First-principles data

Crystal	Case	Theory	Remark	Ground-state intrinsic atomic orbital (IAO) charge on the zinc atom [e]
amorphous Al2O3 on amorphous InGaZnO4	Zn atom (bonded to 4 O at 1.94 to 2.04 Å; 3.0 Å from the defect's centre; 6.7 Å into the amorphous InGaZnO4 from the other interface) at an O vacancy with added 2 H (charge +4; 6.3 Å into the amorphous InGaZnO4 from the interface) in a stack	HSE06	one small model of the interface; includes a wider rearrangement of the stack; an unsure alignment; the passivant doesn't stay bonded at the defect	1.51